Simulation summary

Na2CdCoO4 (space group No. 82) by r²SCAN+U shifted to the HSE06 gap → refractive index extrapolated to infinite wavelength 2.12, high-frequency dielectric constant 4.50, index of refraction n for 589 nm light 2.34, zero-frequency electronic birefringence Δn(0) 0.367, birefringence (λ = 589 nm) 0.468, threshold energy for direct absorption of 1 per micrometer 2.59 eV
HfCo6Zn6 (space group No. 71) by r2SCAN meta-GGA → number of electrons in occupied 5d states per Hf atom 3.5, occupied Hf 5d band center relative to the Fermi level -2.58 eV, number of electrons in occupied 3d states per Co atom 7.9, occupied Co 3d band center relative to the Fermi level -2.62 eV, number of electrons in occupied 3d states per Zn atom 10, occupied Zn 3d band center relative to the Fermi level -7.54 eV
Ir4Zn3Ga (space group No. 139) by r2SCAN meta-GGA → Ir 5d partial density of states at the Fermi level per eV per Ir atom 0.52, Zn 3d partial density of states at the Fermi level per eV per Zn atom 0.028, Ga 4s partial density of states at the Fermi level per eV per Ga atom 0.035, Ga 4p partial density of states at the Fermi level per eV per Ga atom 0.17
AuTiS2 (space group No. 194) by r²SCAN shifted to the HSE06 gap → ordinary-ray index of refraction at a wavelength of 589 nm 2.35, refractive index nc at 589 nm 3.64
ScZn2In (space group Cmcm) by r2SCAN meta-GGA → DOS at the Fermi level 0.44 per eV per atom
Tl2HgTcCl8 (space group No. 2) by r²SCAN+rVV10 → mean Tl Bader volume 29.4 Å^3, mean Hg Bader volume 25.8 Å^3, mean Tc Bader volume 12.3 Å^3, mean Cl Bader volume 28.9 Å^3
CaIr2Ga5 (space group No. 71) by r2SCAN meta-GGA → total DOS at the Fermi energy calculated with SOC 0.36 per eV per atom
Cu2NiSnS4 (space group No. 5) by r2SCAN meta-GGA → mean Cu Bader volume 13.4 Å^3, mean Ni Bader volume 13.0 Å^3, mean Sn Bader volume 18.7 Å^3, mean S Bader volume 23.5 Å^3
Al4SiO8 (space group No. 12) by r2SCAN meta-GGA → bulk/shear modulus ratio 1.71, vl 10.1 km s⁻¹, shear sound velocity 5.80 km s⁻¹, mean sound speed 6.45 km s⁻¹, Debye temp. 906 K, theoretical minimum κL 2.7 W/m·K
HgS (space group No. 31) by r²SCAN+rVV10 shifted to the HSE06 gap → calculated absorption onset energy minus bandgap 0.21 eV, threshold energy for direct absorption of 10 per micrometer 2.46 eV, absorption coefficient at 589 nm from direct transitions 4.8 per μm, ideal solar cell efficiency for a 0.5 μm thick absorber with direct absorption only 25.6 %
Sc6SnGe2Te3 (space group C2/m) by r2SCAN meta-GGA → elastic stiffness C44 61.4 GPa, elastic stiffness C55 37.2 GPa, elastic stiffness C66 32.6 GPa, elastic stiffness C15 12.5 GPa, elastic stiffness C25 -5.5 GPa, elastic stiffness C35 -6.0 GPa
Sc4GeBiSe2 (space group No. 10) by r2SCAN meta-GGA → volume-normalised absorption cross-section of a small spherical particle in water over 400–700 nm 15 μm²/μm³, volume-normalised absorption cross-section of a small spherical particle in water over 700–1350 nm 5.7 μm²/μm³
MgCo3P8O24 (space group No. 5) by r²SCAN+U → distance to the convex hull 0.0 meV atom⁻¹, theoretical density 3.23 g/cm³
Lu3NiRh2 (space group No. 123) by r2SCAN meta-GGA → bandwidth of hyperbolic dispersion 0.00 eV, average interband dielectric loss factor ε″ over the 800–2500 nm band 33
SmCu2Si2 (space group No. 139) by r2SCAN meta-GGA → bandwidth of hyperbolic dispersion 0.00 eV, average interband dielectric loss factor ε″ over the 800–2500 nm band 16
Mg3CrAu12 (space group No. 123) by r2SCAN meta-GGA (remark: metallic, and in good metals electrons carry most of the heat) → bulk/shear modulus ratio 4.80, vl 3.32 km s⁻¹, shear sound velocity 1.34 km s⁻¹, mean sound speed 1.52 km s⁻¹, Debye temp. 175 K, theoretical minimum κL 0.50 W/m·K